When HgAs2O6 (P-31m, trigonal) is calculated with G0W0 from r2SCAN, the G0W0 onset of fast impact ionisation for electrons is 9.64 eV, the one-shot GW band gap adopted for the impact-ionization rate calculation is 3.06 eV, the G0W0 onset energy for rapid impact ionization by hot holes is 6.3 eV and the one-shot GW lifetime of electrons 15 eV above the bottom of the conduction band is 3.92 fs.
When AlSiCN (Pmn2_1, orthorhombic) is calculated with G0W0 from r2SCAN, the G0W0 onset of fast impact ionisation for electrons is 9.03 eV, the one-shot GW band gap adopted for the impact-ionization rate calculation is 4.53 eV, the G0W0 onset energy for rapid impact ionization by hot holes is 7.6 eV and the one-shot GW lifetime of electrons 15 eV above the bottom of the conduction band is 1.10 fs.
When Sn3S2Br2 (C2/m, monoclinic) is calculated with G0W0 from r2SCAN, the G0W0 onset of fast impact ionisation for electrons is 5.22 eV, the one-shot GW band gap adopted for the impact-ionization rate calculation is 1.67 eV, the G0W0 onset energy for rapid impact ionization by hot holes is 4.8 eV and the one-shot GW lifetime of electrons 15 eV above the bottom of the conduction band is 0.51 fs.
We ran G0W0 from r2SCAN on Cd2Sb2AsCl (C2/c, monoclinic) and found that its G0W0 onset of fast impact ionisation for electrons is 4.84 eV, its one-shot GW band gap adopted for the impact-ionization rate calculation is 1.18 eV, its G0W0 onset energy for rapid impact ionization by hot holes is 4.2 eV and its one-shot GW lifetime of electrons 15 eV above the bottom of the conduction band is 0.53 fs.